Ti2FeS4 (F-43m, No. 216), (111) in-plane biaxial strain of -1.5% by PET-OMat-S (machine-learned potential) → elastic strain energy 2.865 meV per atom, mean biaxial stress (tension positive) -1.857 GPa
Cu2BaS2 (I4/mmm, No. 139), uniaxial [110] strain of -0.75% by PBEsol → elastic strain energy 0.261 meV per atom, uniaxial stress (+ tensile, − compressive) -0.568 GPa